Computed values

Q: What does r2SCAN-D4//ωB97X-D3(BJ) give for the gas-phase dissociation GeH3(NEtMe) → GeH2(NEtMe) + H (remark: not checked against measurements)?
A: The bond dissociation energy (BDE) at 0 K is 3.17 eV.

Task: estimate the HSE06 on r2SCAN geometries result for an O atom (bonded to 2 In and 1 Ga; 3.90 Å from the defect) at interstitial H (charge +1; as a hydroxyl; nearest metals In at 2.4 Å, In at 2.6 Å, Ga at 2.9 Å, In at 3.0 Å and Ga at 3.1 Å) in amorphous InGaZnO4 (remark: such values missed their lab check; a learned potential made the glass).
Answer: ¹⁷O C_Q 4.93 MHz

Task: estimate the scalar-relativistic ωB97M-V result for a free pair of neutral potassium and calcium atoms (lowest electronic state found, classical scattering by the repulsive part of the potential, by centre-of-mass energy) (remark: not checked against measurements).
Answer: momentum-transfer cross section at 100 eV 3.78 Å², momentum-transfer cross section at 300 eV 2.05 Å², momentum-transfer cross section at 1000 eV 0.952 Å² and momentum-transfer cross section at 3000 eV 0.417 Å²

Q: What does PBEsol give for Co-for-Al substitution at the (112)[1-10] symmetric tilt grain boundary in the θ phase CuAl2 (one solute atom per 0.83 nm²) (remark: not checked against measurements; a lower, rearranged form isn't counted)?
A: The energy of the solute at its most stable segregation site minus that on a substitutional site in bulk CuAl2 is -1.36 eV.

Task: estimate the optB88-vdW//rev-vdW-DF2 result for Ni(tmeda)Cl2 adsorbed on Al/Ni-terminated NiAl(110) (tmeda: tetramethylethylenediamine) (remark: the same calculation in rev-vdW-DF2 missed its lab check).
Answer: E_ad (negative = bound) -1.77 eV and formation energy with Ni(s), CH4(g), NH3(g), HCl(g) and H2(g) as reference species 3.11 eV

Q: What does r2SCAN give for Sn:ZrO2 in the non-polar Pbcn phase, 18.8% Sn on cation sites (stress-free, one quasi-random Zr26Sn6O64 cell) (remark: not checked against measurements)?
A: The pseudocubic short-axis length is 4.959 Å, the length of the middle pseudocubic axis is 5.225 Å and the length of the longest pseudocubic cell edge is 5.714 Å.

Q: What does r2SCAN give for the Si-terminated fluorite NiSi2(111) / 8 Cl atoms per nm² / Si-terminated fluorite NiSi2(111) junction (listed from the bottom up, close-packed rows parallel, the two leads aligned) (remark: an idealized interface)?
A: The electrons lost per unit area by the Cl (Bader analysis, negative if gained) is -6.1 e/nm².

Task: estimate the r2SCAN+rVV10//rev-vdW-DF2 result for the reaction SiHF3* → SiHF2* + F* on Ir(111) (remark: the same calculation in rev-vdW-DF2 missed its lab check; it probably has a faster way to split).
Answer: activation barrier relative to the adsorbed reactant 0.92 eV and apparent activation energy relative to the gas-phase reactant 0.59 eV

Task: estimate the HISS + one-dimensional multiphonon theory with HSE06 coupling result for the point defect Os_{Zr} in monoclinic zirconia (net spin 2 μB at charge +2 and 3 μB at charge +1) (remark: a lower electronic state was found; the carrier changes its orbital on the way; the host also self-traps holes; from an extrapolated curve; such values missed their lab check badly, and real capture can be far faster).
Answer: direct MPE hole capture cross section at 300 K (initial charge +1) 1.1e-17 cm²

Q: What does r2SCAN+rVV10 give for vacancy-compensated Fe-doped Pca2₁ ZrO2, Fe on 6.25% of cation sites and vacancies on 1.56% of O sites (stress-free, one quasi-random Zr30Fe2O63 cell, uniform polarization reversal through the tetragonal structure) (remark: this method missed its lab check; real films switch at far lower fields)?
A: The intrinsic switching field from the maximum slope of the energy path, forward is 6.7 MV/cm and the intrinsic coercive field from the maximum slope of the switching path, backward is 4.6 MV/cm.

Task: estimate the HSE06-D3(BJ)//r2SCAN+rVV10 result for a neutral Si atom on Ge's site in hydrogen-terminated Ge(111) surface (1.25 nm² cell) (remark: r2SCAN+rVV10 missed its lab check).
Answer: segregation energy from the eighth atomic layer to the top atomic layer (negative if favourable) -0.15 eV, segregation energy from the eighth atomic layer to the second atomic layer (negative if favourable) -0.02 eV, segregation energy from the eighth atomic layer to the third atomic layer (negative if favourable) -0.01 eV and segregation energy from the eighth atomic layer to the fourth atomic layer (negative if favourable) 0.00 eV

Q: What does LAK on r2SCAN geometries give for a Ga atom (bonded to 4 O; 3.26 Å from the defect) at an O vacancy (charge +2; the missing O was bonded to 1 Ga and 2 Zn; nearest metals Ga at 1.9 Å, Zn at 2.9 Å, Ga at 2.9 Å, Zn at 3.0 Å and Zn at 3.1 Å) in amorphous Ga-Zn mixed oxide with a molar Ga-to-Zn ratio of 2:1 (remark: such values missed their lab check; a learned potential made the glass; the sign means little, as η is near 1)?
A: The C_Q (e²qQ/h) of ⁷¹Ga is -17.7 MHz.